Within RPBE//r2SCAN+rVV10, the ligand transfer F* + GaCl3 → Cl* + GaFCl2, which hands Cl to a top Al atom (originally bonded to 2 O and 2 F) on amorphous Al2O3 with 7.2 F per nm² (1.11 nm² cell) (remark: not checked against measurements; one patch of a glass that a learned potential made; the surface is metastable, as it has a lower form) is found to have an adsorption energy before reaction (negative if bound) of -0.40 eV, a reaction energy (from the separated reactants to the separated products) of 0.62 eV, a reaction energy (from the separated reactants to the adsorbed products, before desorption) of 0.57 eV and a desorption energy of the gaseous product of 0.05 eV. Zn at the Σ3 (112)[1-10] symmetric tilt grain boundary in fcc Ir (one solute atom per 0.72 nm²) was studied in PBEsol (remark: the same calculation in r2SCAN missed its lab check), where its segregation energy from a substitutional site in bulk Ir (negative if bound) (most stable site) equals -0.15 eV. Within RPBE-D3//r2SCAN+rVV10, NO adsorbed on single-layer WS₂ without a substrate (molecular adsorption, coverage 0.72 nm⁻²) (remark: not checked against measurements) is found to have an adsorption energy (negative if bound) of -0.13 eV. gaseous Al(PH2)Cl2 was studied in ωB97X-D3(BJ), where its dipole moment equals 1.36 D. The Cr_Ti defect in rutile O₂Ti (#136) (charge 0, spin 1, about C2 symmetry, nucleus: O with 2 Ti at 1.90 to 2.01 Å and 1 Cr at 1.93 Å, 1.93 Å from the atom with the most spin, mean of 2 alike) was studied in r2SCAN on HSE06 geometries, where its quadrupole coupling eQVzz/h of ¹⁷O equals -2.51 MHz and its net spin on the atom (in its Voronoi cell) equals 0.006 electrons. Within r2SCAN, an In atom (bonded to 6 O; 3.60 Å from the defect) at an O vacancy holding one H (charge -1; as H on metal; the missing O was bonded to 3 In; nearest metals In at 1.4 Å, In at 2.2 Å, In at 2.6 Å, In at 3.6 Å and Ga at 3.8 Å) in amorphous In-Ga-Zn oxide (In:Ga:Zn = 4:1:1) (remark: such values missed their lab check, which had only other elements; a learned potential made the glass; metals trap two of the electrons, and in HSE06 such forms are almost never as stable as charge +1; includes a lasting rearrangement of the glass) is found to have a quadrupole coupling C_Q of ¹¹⁵In of 197 MHz and a field-gradient asymmetry η of 0.72. A surface O atom (bonded to 3 Zn, and to Al of the adsorbate; 0.1 Å above the adsorbate-free surface's top heavy atom; O-Zn 1.94 to 2.08 Å, O-adsorbate Al 1.88 Å) beside the adsorbed product of the step AlMe2(OiPr) → AlMe(OiPr)* + Me* on adsorbate-free wurtzite-type ZnO(10-10) (surface concentration Γ = 0.75 nm⁻²) was studied in PBEsol ΔSCF on r2SCAN+rVV10 geometries (remark: its lab check passed, but had no case like this; the product may have lower forms), where its core-level O 1s binding energy (from the vacuum level of the adsorbate-free surface, calibrated to one measured line) equals 536.14 eV and its core-level O 1s binding-energy shift (relative to the substrate's own line) equals 0.52 eV. Within r2SCAN, an O atom (bonded to 2 In, 1 Ga and 1 Zn; 3.13 Å from the defect) at an O vacancy holding two H (charge +2; as one H on metal and a hydroxyl; the missing O was bonded to 2 Ga and 1 Zn; nearest metals Ga at 1.8 Å, Zn at 1.9 Å, Ga at 2.8 Å, Ga at 3.2 Å and In at 3.5 Å) in amorphous In-Ga-Zn-O (In:Ga:Zn = 10:1:1) (remark: such values missed their lab check; a learned potential made the glass) is found to have a quadrupole coupling C_Q of ¹⁷O of 3.64 MHz and a field-gradient asymmetry η of 0.83. Within r2SCAN on HSE06 geometries, the In_Hf-Ta_Hf complex in baddeleyite-type HfO₂ (charge -1, spin 1/2, about C1 symmetry, nucleus: O with 3 Hf at 2.12 to 2.27 Å and 1 Ta at 2.18 Å, 2.18 Å from the atom with the most spin) is found to have a quadrupole coupling eQVzz/h of ¹⁷O of 1.14 MHz and a net spin on the atom (in its Voronoi cell) of 0.035 electrons. The V_C-V_C complex in C (#227) (charge -1, spin 1/2, about Cs symmetry, nucleus: C with 3 C at 1.50 to 1.51 Å, 3.05 Å from the atom with the most spin) was studied in DD-PBE0 on HSE06 geometries (remark: may be spin-contaminated), where its isotropic ¹³C hyperfine coupling a equals 141 MHz, its axial ¹³C hyperfine coupling b (A∥ = a + 2b) equals 38.5 MHz and its net spin on the atom (in its Voronoi cell) equals 0.378 electrons. Within HSE06, an O atom (bonded to 2 Si at 1.61 to 1.62 Å with an angle of 131°; 2.6 Å from the defect's centre; 5.3 Å into the amorphous SiO2 from the interface) at an O dangling bond (backed by one Si) with F in place of the O (charge 0; 5.8 Å into the amorphous SiO2 from the interface) in a stack of Si₀.₇₅Ge₀.₂₅(110)/SiO₂ heterostructure with the Si₀.₇₅Ge₀.₂₅ epitaxially strained to Si (remark: one small model of the interface) is found to have an intrinsic-atomic-orbital (IAO) charge of O (ground state) of -0.93 e. Within r2SCAN, an O atom (bonded to 3 In; 3.56 Å from the defect) at an O vacancy (charge +2; the missing O was bonded to 1 In and 3 Zn; nearest metals Zn at 1.8 Å, Zn at 2.0 Å, In at 2.7 Å, Zn at 2.7 Å and In at 3.3 Å) in amorphous In-Zn oxide (In:Zn = 2:1) (remark: not checked against measurements; a learned potential made the glass; without the cell's charged background, about 0.2 eV higher per unit of positive charge; with the core hole its sign may differ) is found to have an initial-state O 1s binding-energy shift (relative to its element's mean in the defect-free film) of 0.14 eV and an initial-state O 1s binding-energy shift (relative to the same atom without the defect) of 0.38 eV. Within r2SCAN, an O atom (bonded to 2 Ga and 1 Zn; 3.93 Å from the defect) at interstitial H (charge +1; as a hydroxyl; nearest metals Ga at 2.4 Å, Zn at 2.5 Å, Ga at 2.6 Å, Zn at 3.1 Å and Zn at 3.1 Å) in a-GaZnO (Ga:Zn = 1:1) (remark: not checked against measurements; a learned potential made the glass; includes a lasting rearrangement of the glass; without the cell's charged background, about 0.2 eV higher per unit of positive charge; with the core hole its sign may differ) is found to have an initial-state O 1s binding-energy shift (relative to its element's mean in the defect-free film) of -0.27 eV and an initial-state O 1s binding-energy shift (relative to the same atom without the defect) of -0.02 eV. Within BEEF-vdW on rev-vdW-DF2 geometries, an ordered monolayer of the phosphonic acid C11H26NO3P (R-PO(OH)2 → RPO3H* + ½ H2, R = 11-aminoundecyl) on clean Cu(100) (remark: not checked against measurements; a small difference, which magnifies errors; at one density or more, a proton has passed between the heads, so the equation gives their average form) is found to have a reaction energy per added molecule (on going from 4.51 to 5.26 per nm², negative if favourable) of -1.3 eV. A C atom (in C5MoO5; bonded to O and Mo, and to N of the surface; C-O 1.35 Å, C-Mo 2.46 Å, C-surface N 1.33 Å) of reacted Mo(CO)6 (split into C5MoO5 (on N and Si) and CO (on N and Si)) on pristine β-Si₃N₄(0001) (surface concentration Γ = 0.67 nm⁻²) was studied in HSE06 ΔSCF on r2SCAN+rVV10 geometries (remark: its lab check passed, but had no case like this; the surface is metastable, as it has a lower form; other products may be lower; less sure, as electrons probably drifted into a level that the hole pulls down), where its core-level C 1s binding energy (from the vacuum level of the adsorbate-free surface, calibrated to one measured line) equals 292.75 eV. Within rev-vdW-DF2, the band of the Mo-N stretch of NH bonded to Mo and N (one mode per cell) at the reacting site after the step O-MoCl4* + N2H4 → O-MoCl3(NHNH2)* + HCl (earlier: MoCl5 binds at O-H and loses Cl as HCl) on α-cristobalite SiO₂(101) surface with 4.9 single silanol groups per nm² (supercell cross-section 1.6 nm²) (remark: such values missed their lab check in r2SCAN+rVV10; the product may have lower forms) is found to have a harmonic wavenumber of 563 cm-1. The neutral V_Ru defect in RuSi (#221) was studied in optB86b-vdW on r2SCAN geometries (remark: not checked against measurements), where its formation energy (against bulk Ru) equals 1.89 eV. Within ωB97X-D3(BJ), gaseous NbCl5(NMe3)⁻ (doublet, anion of: pentachloro(trimethylamine)niobium) is found to have a Hirshfeld charge on the Nb atom of 0.57 e, a least positive Hirshfeld charge on one Cl atom of -0.36 e, a most positive Hirshfeld charge on one Cl atom of -0.27 e, a Hirshfeld charge on the trimethylamine ligand of -0.02 e, a Hirshfeld spin population on the Nb atom of 0.81 and a lowest Hirshfeld spin population on one Cl atom of 0.00. Within DD-RSH-CAM, the Mn_Al defect in ordered Sc₀.₁₂₅Al₀.₈₇₅N (#8) (ordered-alloy cell, site 2a, N coordination number 4, mean interatomic distance to these N atoms 1.91 Å) (remark: this method missed its lab check on levels) is found to have a zero phonon line (electron capture at charge 0) of 3.89 eV, a relaxation energy (electron capture at charge 0) of 1.01 eV, a mean phonon energy (electron capture at charge 0) of 74 meV, a lower bound on the Huang Rhys factor (electron capture at charge 0) of 13.6, a classical barrier to nonradiative capture (electron capture at charge 0) of 2.06 eV and an emission peak if radiative (electron capture at charge 0) of 2.88 eV. Within rev-vdW-DF2, monolayer InSe on a polar monolayer of α-In2Se3-type Ga2Te3 (1×1 on 1×1 cells, the polar layer strained to fit, the polar layer's dipole towards InSe, which lies on its fourfold side) (remark: not checked against measurements; rough, as the gap is nearly or fully closed) is found to have a conduction band offset (InSe's edge minus the polar layer's) of -0.003 eV and a conduction band edge of InSe relative to the vacuum below the polar layer of -5.091 eV. Within r2SCAN ΔSCF on r2SCAN+rVV10 geometries, an O atom (bonded to Ru; one of 2 alike) of intact adsorbed RuO4 on fully H-covered Si(110) (one terminal H per top Si) (surface concentration Γ = 0.80 nm⁻²) (remark: not checked against measurements; at best metastable, as a reacted form is lower; a bond of the surface opens; less sure, as electrons probably drifted into a level that the hole pulls down) is found to have a core-level O 1s binding-energy shift (relative to O bonded to Ru in gaseous RuO4) of -4.24 eV and a final-state (screening) part of the O 1s shift (relative to O bonded to Ru in gaseous RuO4) of -3.21 eV. An O atom (bonded to 4 In at 2.08 to 2.21 Å; 2.0 Å from the defect's centre; 3.8 Å into the amorphous In2O3 from the interface) at an O vacancy (charge +2; 2.6 Å into the amorphous In2O3 from the interface) in a stack of a-HfO₂/a-In₂O₃ stack was studied in PBEsol ΔSCF on HSE06 geometries (remark: atoms' shifts narrowly missed their lab check; one small model of the interface; includes a wider rearrangement of the stack), where its core-level O 1s binding-energy shift (relative to the same atom without the defect) equals 0.80 eV, its initial-state part of the O 1s shift (relative to the same atom without the defect) equals 0.76 eV and its final-state (screening) part of the O 1s shift (relative to the same atom without the defect) equals 0.04 eV. Within HSE06, the Taᵢ defect in zinc-blende AsGa (net spin moment: 3 μB for charge +2, 2 μB for charge +1) (remark: such values missed their lab check) is found to have a relaxation energy (charge +2, from the geometry of charge +1) of 0.20 eV, a Huang Rhys factor (charge +2, from the geometry of charge +1) of 14, an effective phonon energy (charge +2, along the +2/+1 configuration coordinate) of 14 meV, a relaxation energy (charge +1, from the geometry of charge +2) of 0.19 eV, a Huang Rhys factor (charge +1, from the geometry of charge +2) of 11 and an effective phonon energy (charge +1, along the +2/+1 configuration coordinate) of 16 meV. Within r2SCAN+rVV10, the band of the Al-O stretch of O bonded to Al and Mo (mixed with the Mo-O stretch of O bonded to Al and Mo; the lower in wavenumber of 2 such; one mode per cell) at the reacting site after the step MoO2Cl2 → MoO2Cl* + Cl* on clean Al(111) (supercell cross-section 1.1 nm²) (remark: such values missed their lab check in r2SCAN+rVV10; the product may have lower forms) is found to have a harmonic wavenumber of 572 cm-1. the Ru(PF₃)_ads → Ru_ads + PF₃_ads step on the Al/Ru-terminated RuAl(110) surface was studied in r2SCAN+rVV10//rev-vdW-DF2 (remark: the same calculation in rev-vdW-DF2 missed its lab check; the slab's lower magnetic state isn't used), where its activation barrier from the adsorbed reactant equals 0.16 eV. A Ga atom (with a share of the trapped electrons; neighbours O at 1.94, 1.96, 2.02 and 2.02 Å; nearest metal Ga at 2.42 Å; 3.49 Å from the defect) at an O vacancy holding one H (charge -1; as H on metal; the missing O was bonded to 3 Ga; nearest metals Ga at 1.9 Å, Ga at 2.0 Å, Ga at 2.2 Å, Ga at 3.0 Å and Ga at 3.2 Å) in amorphous Ga2O3 was studied in r2SCAN (remark: not checked against measurements; a learned potential made the glass; metals trap two of the electrons; without the cell's charged background, about 0.2 eV higher per unit of positive charge; with the core hole its sign may differ), where its initial-state Ga 1s binding-energy shift (relative to its element's mean in the defect-free film) equals -0.59 eV and its initial-state Ga 1s binding-energy shift (relative to the same atom without the defect) equals -0.62 eV. the first transition state in the aqueous cleavage of the Si-C bond of SiH-CH2 at a corner of the cage Si4(CH2)6, whose other corners bear H (a cluster model of SiC) by acid hydrolysis with H3O⁺ (3 further explicit waters, etchant at 1 mol/L, dissociative path; at this point: 3 H transfers) was studied in ωB97M-V/SMD//B3LYP-D4, where its Si-C Wiberg bond order (bond to the leaving group) equals 0.59, its intrinsic atomic orbital charge on the central Si equals 1.26 e and its intrinsic atomic orbital charge on the leaving C equals -1.08 e. gaseous Ni(NH2)2 was studied in ωB97M-V//ωB97X-D3(BJ), where its ground-state spin multiplicity equals 3. Within harmonic transition-state theory on optB88-vdW//rev-vdW-DF2, the reaction AlCl₃* → AlCl₂* + Cl* on Al-terminated Al₃Ti(110) precovered with 8.6 CH₃ per nm² (cell cross-section 1.4 nm^2) (remark: the same calculation in rev-vdW-DF2 missed its lab check on clean surfaces' barriers; the layer has a lower arrangement that the search missed; the barrier may be far too high, as the path may not begin at the reactant's lowest pose; the surface itself rearranges; counts from the reactant's rearranged layer; the top may be too high, as its layer is in a higher form than the reactant's; the layer is metastable; only an estimate, as no saddle converged; may be too fast, as any rise to the separated fragments isn't counted) is found to have a log10 of the reaction probability per collision from the gas (300 °C, if the layer doesn't block it) of -18.8. Within LDA, a bilayer of WSiGeN4 (N-Si-N-W-N-Ge-N from the bottom) on MoSi2N4 sliding from AbBcBbA BcCaCcB to AbBcBbA CaAbAaC stacking (registry given bottom first, anions in caps, strained to a shared lattice constant a) (remark: not checked against measurements; the LDA lacks long-range dispersion) is found to have an interlayer binding energy (in AbBcBbA CaAbAaC stacking) of 9.58 meV/Å². A C atom (bonded to 3 H and N; one of 2 alike) of intact adsorbed SiMe3(NMe2) on clean Ta(110) (surface concentration Γ = 0.81 nm⁻²) was studied in RPBE ΔSCF on r2SCAN+rVV10 geometries (remark: not checked against measurements), where its core-level C 1s binding-energy shift (relative to C bonded to 3 H and N in gaseous SiMe3(NMe2), after adding the adsorbate-free surface's work function) equals -0.62 eV. Within HSE06, the Al_La-V_O complex in A-La₂O₃ (charge +1, spin 1/2, on the O site with 6 La at a mean 2.73 Å, about Cs symmetry, nucleus: La with 7 O at 2.32 to 2.73 Å, 7.43 Å from the atom with the most spin, mean of 2 alike) is found to have a net spin on the atom (in its Voronoi cell) of 0.001 electrons.